Simulation summary

| Compound | Space group | System | Theory | Remark | Trapping energy [eV] |
|---|---|---|---|---|---|
| zinc-blende InSb | F-43m | self-trapped electron | r²SCAN+rVV10 | no self-trapped carrier was found | 0.00 |
| tetragonal lithium metaborate | - | self-trapped electron polaron | r2SCAN meta-GGA | no self-trapped carrier was found | 0.00 |
| RbAgSe4 | P212121 | self-trapped hole | r²SCAN+rVV10 | no self-trapped carrier was found | 0.00 |
| CuGa3As2Te2 | P-4m2 | small hole polaron | r²SCAN+rVV10 | no self-trapped carrier was found | 0.00 |